{"compound": "3R β-CuCNS", "system": "Ru_Cu, site fraction 1/8", "method": "r2SCAN", "net spin moment of the cell [μB]": 3}
{"compound": "monoclinic silver bichromate", "space_group": "#12", "system": "Pb_Ag, site fraction 1/6", "method": "PBEsol+U", "net spin moment of the cell [μB]": 1, "largest spin moment on one atom [μB]": 0.563}
{"compound": "CsSbCl6", "space_group": "R-3", "system": "neutral Cs vacancy, 32-atom cell", "method": "rMS-RPBEl", "net spin moment of the cell [μB]": 1.006, "largest spin moment on one atom [μB]": 0.041}
{"compound": "In5Ga3Se5S3", "space_group": "P3m1", "system": "Hg substituting for Ga (site 2 of 3), 11.1% Hg", "method": "r2SCAN+D3(BJ)", "remark": "doubtful", "net spin moment of the cell [μB]": 0.125, "largest spin moment on one atom [μB]": 0.011}
{"compound": "monoclinic ZnCdMgS3", "space_group": "#8", "system": "V_Cd[0], 36-site supercell", "method": "r2SCAN", "net spin moment of the cell [μB]": 2, "largest spin moment on one atom [μB]": 0.354}
{"compound": "orthorhombic CdMg2S2Se", "space_group": "#36", "system": "Au_Mg, site fraction 1/12", "method": "TASK", "net spin moment of the cell [μB]": 0.993, "largest spin moment on one atom [μB]": 0.294}
{"compound": "monoclinic In2TlCsI4", "space_group": "#10", "system": "V_In[0] (site 1 of 2), 32-site supercell", "method": "WC", "remark": "doubtful: the moment doesn't fit the electron count, so bands are partly filled on this k-mesh", "net spin moment of the cell [μB]": 0.662, "largest spin moment on one atom [μB]": 0.055}
{"compound": "monoclinic Ga4In4SSe7", "space_group": "#8", "system": "V_In[0] (site 2 of 4), 48-site supercell", "method": "r2SCAN+rVV10", "remark": "doubtful", "net spin moment of the cell [μB]": 0.103, "largest spin moment on one atom [μB]": 0.026}
{"compound": "orthorhombic Si2CN4", "space_group": "#41", "system": "Ir_Si, 12.5% Ir-doped", "method": "PBEsol", "net spin moment of the cell [μB]": 1, "largest spin moment on one atom [μB]": 0.352}
{"compound": "monoclinic V2SrO5", "space_group": "#11", "system": "Y_Sr, site fraction 1/4", "method": "PBEsol", "remark": "doubtful", "net spin moment of the cell [μB]": 0.002, "largest spin moment on one atom [μB]": 0.870}
{"compound": "monoclinic Zn3MgS2Te2", "space_group": "#6", "system": "As_Te (next to 2 Mg and 2 Zn), 12.5% As-doped", "method": "r2SCAN", "remark": "doubtful: the moment doesn't fit the electron count, so bands are partly filled on this k-mesh", "net spin moment of the cell [μB]": 0.786, "largest spin moment on one atom [μB]": 0.228}
{"compound": "tetragonal disodium chromate", "space_group": "#121", "system": "V_Na[0], 28-site supercell", "method": "LDA", "net spin moment of the cell [μB]": 1, "largest spin moment on one atom [μB]": 0.108}
{"compound": "Ni2GeO4", "space_group": "Fd-3m", "system": "Zn substituting for Ge, 1 in 4", "method": "LDA+U", "net spin moment of the cell [μB]": 14, "largest spin moment on one atom [μB]": 1.679}
{"compound": "orthorhombic Ti2ScLiO6", "space_group": "#26", "system": "Zn_Li, site fraction 1/4", "method": "PBEsol", "net spin moment of the cell [μB]": 1, "largest spin moment on one atom [μB]": 0.128}
{"compound": "tetragonal SnMnTl2Te4", "space_group": "#121", "system": "Zn_Tl, site fraction 1/8", "method": "r2SCAN", "remark": "not the ground state", "net spin moment of the cell [μB]": 19, "largest spin moment on one atom [μB]": 4.508}
{"compound": "monoclinic CuAs7PS7Br", "space_group": "#14", "system": "Se_Br, site fraction 1/4", "method": "r2SCAN+D3(BJ)", "net spin moment of the cell [μB]": 1, "largest spin moment on one atom [μB]": 0.152}
{"compound": "trigonal RhLi2O2F", "space_group": "#164", "system": "V_F[0], 54-site supercell", "method": "r2SCAN", "net spin moment of the cell [μB]": 1, "largest spin moment on one atom [μB]": 0.104}
{"compound": "YLu2TaO7", "space_group": "Cmcm", "system": "Cd substituting for Lu, 1 in 8", "method": "GAM", "net spin moment of the cell [μB]": 0.998, "largest spin moment on one atom [μB]": 0.426}
{"compound": "rhombohedral Cu2AgCo2", "space_group": "#160", "system": "Al_Cu (next to 6 Co and 6 Cu), site fraction 1/14", "method": "PBEsol", "remark": "doubtful", "net spin moment of the cell [μB]": 21.04}
{"compound": "weberite (AlMgNa2F7)", "system": "V_F[0] (next to 1 Al), 44-site supercell", "method": "r2SCAN", "net spin moment of the cell [μB]": 1, "largest spin moment on one atom [μB]": 0.046}
{"compound": "delafossite CuAlO2", "space_group": "R-3m", "system": "Ta substituting for Cu, 25% Ta", "method": "PBEsol", "remark": "doubtful: the moment doesn't fit the electron count, so bands are partly filled on this k-mesh", "net spin moment of the cell [μB]": 0.964, "largest spin moment on one atom [μB]": 0.244}
{"compound": "triclinic AuAsS4", "space_group": "#2", "system": "V_Au[0] (site 1 of 2), 36-site supercell", "method": "r2SCAN+rVV10", "net spin moment of the cell [μB]": 1, "largest spin moment on one atom [μB]": 0.229}
{"compound": "titania-II", "space_group": "#60", "system": "Rh_Ti, site fraction 1/8", "method": "MS-B86bl", "net spin moment of the cell [μB]": 1, "largest spin moment on one atom [μB]": 0.580}
{"compound": "rhombohedral Fe2BaP2O8", "space_group": "#148", "system": "Sb_P, site fraction 1/8", "method": "r2SCAN+rVV10", "net spin moment of the cell [μB]": 32, "largest spin moment on one atom [μB]": 3.596}